Simulation summary

* Sc4V23NiGe24 [C2], (001) surface: r²SCAN surface energy 1.8 J/m2